First-principles data

BiMnS2I (space group R3m); r2SCAN+rVV10; magnetic moment: 0.0 μ_B/atom
Sr₂MnReO₆ (space group I4/mmm, #139); DFT (r2SCAN); magnetic moment: 0.2 μ_B/atom [observed: Sr2MnReO6 (double perovskite, P21/c): saturation moment per atom = 0.28 μB (4.2 K, at 5 T)]
Fe₂OF₃ (space group C2/m, #12); r2SCAN+U; magnetic moment: 0.2 μ_B/atom
CsMnPO₄ (space group P-3, #147); DFT (r2SCAN); magnetic moment: 0.0 μ_B/atom
KMnFeO₄ (space group Pc, #7); r2SCAN+U (remark: the magnetic order is undecided); magnetic moment: 0.3 μ_B/atom
Ga3Al2SbAs4 (space group C2); DFT (r2SCAN); magnetic moment: 0.0 μ_B/atom
Cu₂Ni₃O₅ (space group R-3m, #166); DFT (r2SCAN); magnetic moment: 0.0 μ_B/atom
Sr₃Ag₂Zn₄Ga₆ (space group I4/mmm, #139); DFT-PBEsol; magnetic moment: 0.0 μ_B/atom
hcp zirconium; DFT (r2SCAN); magnetic moment: 0.0 μ_B/atom
Hg₂MnTeO₆ (space group R-3, #148); r2SCAN+U; magnetic moment: 0.0 μ_B/atom
La₂MoO₆ (space group P-3m1, #164); DFT (r2SCAN); magnetic moment: 0.0 μ_B/atom
Ag2InTaS4 (space group I-42m); r2SCAN+rVV10; magnetic moment: 0.0 μ_B/atom